- FeB-type TiSi (Pnma), neutral Si vacancy, 32-atom cell: DFT (r2SCAN) DOS near EF (about ±0.4 eV) 0.522 states/eV per atom
- MgCd2ZnHg2O6 (Cm): DFT (r2SCAN) (remark: doubtful: it includes the strain energy of another functional's geometry) formation energy -1.20 eV per atom